First-principles data

columbium (Im-3m), W dissolved by RPBE on r²SCAN geometries (remark: the same calculation in r2SCAN missed its lab check on differences between solutes) → Q_vac (equilibrium, from the most stable site) 3.88 eV
wurtzite GaN (P63mc), P on N's site, charge 0, C3v symmetry, local vibrational mode: the 2nd highest of 2, degenerate, in a phonon gap by PBEsol at r²SCAN's lattice (remark: its lab check passed, but had no case like this) → harmonic vibrational frequency 464 cm-1
a-In–Ga–Zn–O with cation ratio In:Ga:Zn = 3:1:2, O atom (bonded to 2 In, 1 Ga and 1 Zn; 2.66 Å from the defect) at interstitial H (charge +1; as a hydroxyl; nearest metals Ga at 2.4 Å, In at 2.6 Å, In at 2.6 Å, Zn at 2.7 Å and In at 2.8 Å) by r2SCAN meta-GGA (remark: such values missed their lab check; a learned potential made the glass) → C_Q(¹⁷O) -2.28 MHz, EFG asymmetry parameter η 0.63
4H-SiC (P63mc), interstitial Al, 4H polytype, charge +3, no free-carrier scattering, 1e20 defects/cm³, averaged over directions by r²SCAN + T-matrix and Boltzmann transport (remark: this method missed its lab check on dopants that give free carriers; the defect's scattering is probably a little low) → lattice thermal conductivity κL at 300 K for a boundary mean free path of 20 nm 23.0 W/mK, lattice thermal conductivity κL at 300 K for a boundary mean free path of 100 nm 51.6 W/mK, lattice thermal conductivity κL at 300 K for a boundary mean free path of 1000 nm 120 W/mK
O vacancy in amorphous In–Ga–Zn–O with a cation ratio In:Ga:Zn of 1:4:1, average over sites by HISS + transition-state theory with r²SCAN prefactors (remark: a learned potential made the glass; not checked against measurements; in r2SCAN it would probably ionise first at most sites; a larger cell would probably lower r2SCAN's barrier at most sites) → common logarithm of the vacancy jump frequency in s⁻¹ over the lowest barrier, charge state 0, at 100 °C -17.8, common logarithm of the vacancy jump frequency in s⁻¹ over the lowest barrier, charge state 0, at 250 °C -8.7, common logarithm of the vacancy jump frequency in s⁻¹ over the lowest barrier, charge state 0, at 400 °C -3.6
saddle point for the gas-phase WCl5 + SiH2I2 → WCl4I + SiH2ClI ligand-exchange reaction, doublet-state reaction by ωB97X-D3(BJ) → bond-breaking W···Cl distance 2.51 Å, W-Cl Mayer bond order (breaking bond) 0.55, bond-breaking Si···I distance 2.74 Å, Si-I Mayer bond order (breaking bond) 0.63, length of the forming W–I bond 2.74 Å, Mayer bond order of the forming W-I bond 0.72
a-In–Ga–Zn–O with cation ratio In:Ga:Zn = 1:1:4, O atom (bonded to 1 In and 3 Zn; 3.00 Å from the defect) at an O vacancy holding one H (charge -1; as H on metal; the missing O was bonded to 1 In, 1 Ga and 2 Zn; nearest metals Zn at 1.6 Å, In at 1.6 Å, Zn at 2.1 Å, Zn at 2.4 Å and Ga at 2.9 Å) by HSE06 on r²SCAN geometries (remark: such values missed their lab check; a learned potential made the glass; it may ionize in a larger cell; metals trap two of the electrons, and in HSE06 such forms are almost never as stable as charge +1) → C_Q(¹⁷O) -1.07 MHz
gaseous COBr2, name: carbonyl bromide by binary-encounter-Bethe (BEB) theory on Hartree-Fock orbitals with an ωB97M-V threshold (remark: not checked against measurements) → total electron ionization cross section at 100 eV 9.57 Å², total electron ionization cross section at 200 eV 7.55 Å², total electron ionization cross section at 500 eV 4.41 Å², total electron ionization cross section at 1000 eV 2.66 Å²
Si(100)-(2×1), with one H on each dimer atom, surface Si atom (bonded to 3 Si, and to O and Ru of the adsorbate; 1.2 Å below the adsorbate-free surface's top heavy atom) beside reacted RuO4 (split into O2Ru (on Si) and 2 × O (on Si)), coverage 0.85 per nm² by r²SCAN on r²SCAN+rVV10 geometries (remark: other products may be lower) → Bader atomic charge q(Si) in the electronic ground state 0.84 e, final-state Bader charge of Si, including the core-hole charge -0.34 e
a-In–Ga–Zn–O with cation ratio In:Ga:Zn = 1:1:2, O atom (bonded to 1 Ga and 2 Zn; 1.70 Å from the defect) at an O vacancy holding two H (charge +2; as one H on metal and a hydroxyl; the missing O was bonded to 1 In and 3 Zn; nearest metals Zn at 2.0 Å, Zn at 2.0 Å, In at 2.1 Å, Zn at 2.4 Å and Zn at 3.6 Å) by HSE06 on r²SCAN geometries (remark: such values missed their lab check; a learned potential made the glass) → C_Q(¹⁷O) -4.96 MHz
reaction 1/2 [RhCl(CO)2]2(g) + 1/6 B2H6(g) → Rh(s) + 1/3 BCl3(g) + 2 CO(g) + 1/2 H2(g) by rev-vdW-DF2 (remark: this method missed its lab check, putting depositions too far uphill) → reaction energy from total electronic energies 1.13 eV, ΔG_rxn (200 °C, each gas at 1 bar) -0.44 eV, ΔG_rxn (300 °C, each gas at 1 bar) -0.73 eV, ΔG_rxn (400 °C, each gas at 1 bar) -1.02 eV
amorphous InGaZnO4 of low density (4.75 g/cm³), O atom (bonded to 1 In, 1 Ga and 1 Zn; 2.73 Å from the defect) at interstitial H (charge +1; as a hydroxyl; nearest metals In at 2.6 Å, In at 2.6 Å, Zn at 2.8 Å, In at 2.8 Å and Zn at 3.0 Å) by LAK on r²SCAN geometries (remark: such values missed their lab check; a learned potential made the glass; the sign means little, as η is near 1) → C_Q(¹⁷O) -4.05 MHz
cadmium(II) telluride (F-43m), pure-edge Lomer dislocation with b = a/2⟨110⟩, b = 1/2⟨110⟩, line direction ⟨110⟩, slip plane (001), lowest-energy core found, periodic dislocation dipole, core separation 23 Å by r2SCAN meta-GGA (remark: not checked against measurements; the cell has little or no gap, so it may not be converged; the crystal between the cell's cores is strongly sheared) → E_core + Eel per unit length, mean of Cd and Te cores 0.686 eV/Å
gas-phase reaction Si(CH3)3(N(CH3)2) + Si(OCH3)(OSiH3)3 → Si(CH3)3(OSi(OSiH3)3) + N(CH3)3, second reactant: a molecular model of a methoxy group; surface modeled: silica by PBE0-D3(BJ)//ωB97X-D3(BJ) (remark: not checked against measurements) → ΔH‡(298 K) relative to separated reactants on the singlet surface 257.3 kJ mol⁻¹
homogeneous gas reaction HfI4 + SiH2 → Hf(SiH2I)I3 (bond insertion) by CCSD(T)//ωB97X-D3(BJ) (remark: the same calculation in ωB97M-V missed its lab check on transition metals' reaction enthalpies; the bond is only partly broken in the product) → molar reaction enthalpy ΔrH at T = 298 K -142.5 kJ mol⁻¹
Fe substitutional at the W site of freestanding single-layer 2H-WS2 by rev-vdW-DF2 (remark: its spin or shape changed in this method; not checked against measurements) → charge-neutral formation energy with respect to bcc iron and bcc tungsten 3.03 eV
CuAl2 (I4/mcm), slip by 1/2[1-11] on (121), between atomic planes 1.17 Å apart by RPBE on r²SCAN geometries (remark: not checked against measurements) → unstable SFE with out-of-plane relaxation only 872 mJ/m²
titanium(III) nitride (Fm-3m), unsupported (111) film with a thickness of 0.61 nm, made, 5-atomic-layer slab, Ti termination on both surfaces, 300 K, current ∥ [10-1] by r2SCAN meta-GGA (remark: not checked against measurements; magnetic here, unlike the bulk, perhaps spuriously) → width-normalized ballistic conductance 4.97 G₀/nm, G_ballistic/A 0.630 ×10¹⁵ S/m², per-area ballistic conductance ratio (G/A)/(G/A)_bulk 0.502, CRTA conductivity divided by the bulk value at identical τ 0.228, majority-spin fraction of the ballistic conductance 17 %
α-Al2O3 (R-3c), vacancy of Al, charge +3, spin 2, about C1 symmetry, nucleus: O with 4 Al at 1.88 to 2.03 Å, 2.47 Å from the atom with the most spin by DD-PBE0 on HSE06 geometries (remark: a lower, rearranged state exists; the state is in doubt; the ground state is unsure) → a_iso(¹⁷O) -6.15 MHz, oxygen-17 anisotropic hyperfine constant b, defined by A∥ = a + 2b -6.21 MHz, ¹⁷O quadrupole coupling constant -1.00 MHz, site spin magnetisation (Voronoi-cell integration) 0.140 electrons
Ni2CaSi (P6_3/mmc) by TASK (remark: not checked against measurements) → total Fermi surface area, summed over both spins 30.9 Å⁻², average Fermi velocity 6.79 ×10⁵ m/s, density of states at the Fermi level 0.504 states/(eV atom)
zinc-blende GeSi (F-43m), interstitial N by HSE06 hybrid DFT (remark: a lower state may be missing; this method missed its lab check on levels) → FWHM at 300 K of the luminescence from hole capture by a centre of charge -1 0.31 eV
Zn lattice-matched in-plane to an Cu(111) substrate, 2 ML thick by r²SCAN+rVV10 → electron work function 4.30 eV, minimum first-layer–substrate Cu distance 2.60 Å, net Bader charge per atom of the first layer 0.03 e, abs(ms) per atom in the topmost layer, Hirshfeld partitioning 0.00 μ_B
MoO(NH)Cl2* decomposition to Mo(NH)Cl2* + O* over Mo/N-terminated β-Mo2N(001) by r²SCAN+rVV10//rev-vdW-DF2 (remark: the same calculation in rev-vdW-DF2 missed its lab check; the program warned about an electronic state) → activation energy from the adsorbed reactant 1.84 eV
GaN (wurtzite), Gd content 33.3% of cation sites, film orientation (0001), +2% biaxial strain, single quasi-random Ga32Gd16N48 supercell, mono-domain by DFT (PBEsol) (remark: not checked against measurements) → e33 2.00 C m⁻², e31 -0.53 C m⁻², e15 -0.22 C m⁻², piezoelectric modulus e31,f of a laterally clamped film -1.58 C m⁻²
Ta (single atom) / free-standing pristine 1L 1T-SnS2 by rev-vdW-DF2 on r²SCAN+rVV10 geometries (remark: the same calculation in r2SCAN+rVV10 missed its lab check; may not be converged) → transition-state energy for penetration relative to the free atom -5.87 eV
SiH3 on the (10-15) surface of ruthenium by rev-vdW-DF2 (remark: some starts fell apart, so it may be short-lived) → nearest-neighbour Si_ads–Ru_surf distance 2.38 Å, nearest-neighbour H_ads–Ru_surf distance 1.73 Å, longest Si-H bond length in the adsorbate 1.79 Å
hydroxylated m-ZrO2(-111) with 4.5 bridging OH/nm², MoO2Cl2 adsorbed on a full inhibitor layer of acetic acid (bound by AcOH + OH* → C2H3O2* + H2O; 4.5 per nm²), less one molecule per cell,, A = 1.33 nm² per cell by ωB97M-V//r²SCAN+rVV10 (remark: not checked against measurements; includes a rearrangement of the surface) → molecular adsorption energy (negative if bound) -2.24 eV
SiF3N(CH3)2_ad → SiF2N(CH3)2_ad + F_ad on IrSi (011) (Si-terminated, axes b < a < c) by optB88-vdW//rev-vdW-DF2 (remark: the same calculation in rev-vdW-DF2 missed its lab check; the saddle is mainly another motion than the bond's breaking) → activation energy from the adsorbed reactant 0.20 eV, Ea,app (from the gas-phase reactant) -0.82 eV
the gas-phase ligand exchange Cu(dmap)2 + Si2H6 → CuH(dmap) + CH3N(CH3)CH2CH(CH3)OSiH2SiH3, dmap: 1-dimethylamino-2-propoxide by ωB97X-D3(BJ) → Cu–H internuclear separation for the new bond in the first-listed product 1.52 Å, Cu–H Mayer bond order in the first product (new bond) 0.94, first product's Hirshfeld charge on copper 0.47 e, Si–O internuclear separation for the new bond in the second-listed product 1.65 Å, Si-O Mayer BO (bond formed, product 2) 1.12, reaction-site Si charge in product 2 (Hirshfeld partitioning) 0.28 e
[MoO2(H3SiO4)2(H2O)2] dissolved in water, octahedral, singlet, ligand bound by 2 O, protonated at O ×6; ligand, in any protonation state: silicate by ωB97M-V/SMD//B3LYP-D4 with 12 explicit outer waters → net intrinsic atomic orbital charge of the outer-sphere water molecules 0.34 e
CHCHCHCCH on MnP-type RhSi(011), Si-terminated, in the b < a < c axis setting by rev-vdW-DF2 → nearest-neighbour C_ads–Si_surf distance 1.85 Å, nearest-neighbour C_ads–Rh_surf distance 2.22 Å, longest C-H bond length in the adsorbate 1.11 Å, max. C-C bond length (adsorbate) 1.50 Å
amorphous SiO2 with 4.1 OH per nm², reaction C5H9O2* + H2O → tBuCOOH + OH* at a full inhibitor layer of pivalic acid (bound by tBuCOOH + OH* → C5H9O2* + H2O; 2.8 per nm²), 1.45 nm² cell, gas at 10 Pa by transition-state theory on optB88-vdW//r²SCAN+rVV10 (remark: r2SCAN+rVV10 missed its lab check on layers' densities and losses; one patch of a glass that a learned potential made; the slab has a lower form) → Arrhenius-form activation energy for release of the gaseous product from the surface at 250 °C 0.72 eV, log10 of the desorption rate constant of the gaseous product in s⁻¹ at 250 °C 9.7